Calculated properties

TlLuTe2 (P63/mmc, hexagonal) by CAM-B3LYP+SOC → computed energy band gap 2.75 eV
SiC (P3m1, trigonal) by HSE06 → computed energy band gap 2.66 eV [lab value: SiC (2H, P63mc): band gap 3.33 eV (indirect)]
tetragonal CHN, P = 2 GPa by HLE17 → computed energy band gap 7.13 eV
CoGa2Al6 (P-62m) by PBEsol+DMFT → computed energy band gap 0.00 eV
Sn3CdS4 (Pm-3m, cubic), lattice fixed to that of Sn3ZnS4 by PBEsol → computed energy band gap 0.00 eV
MoNbRu4Co2 (Pmm2, orthorhombic) by PBEsol → computed energy band gap 0.00 eV
Cd2HgSe3 (P3m1, trigonal) by LDA → computed energy band gap 0.00 eV
Pt3Ge (Imma, orthorhombic) by r2SCAN → computed energy band gap 0.00 eV
Hf3Sn (P63/mmc), on the lattice of Ti3Sn by PBEsol → computed energy band gap 0.00 eV
CoSnBr6 (R-3, rhombohedral) by N12 (remark: doubtful: the gap is so narrow that the bands may be crossed or inverted) → computed energy band gap 0.11 eV
Ba2LaRuO6 (R-3, rhombohedral), [0001] axis strained uniaxially by +3% by GW (G0W0@r2SCAN) → computed energy band gap 1.87 eV
Cu3Au-type Mn3Ge, +1.6% equibiaxial strain in (111) by r2SCAN → computed energy band gap 0.00 eV [lab value: unstrained Mn3Ge (phase not stated): band gap 0 eV (a metal, no gap)]
YGe3 (I4/mmm, tetragonal), lattice fixed to that of YSi3 by HISS → computed energy band gap 0.00 eV
Na2AgTlF6 (R3, rhombohedral), P = 2.5 GPa by HSE06 → computed energy band gap 2.87 eV
KPtH3 (P63/mmc, hexagonal) by HSE06 → computed energy band gap 0.00 eV
GaSF (P3m1, trigonal), P = 0.5 GPa by QSGW → computed energy band gap 6.16 eV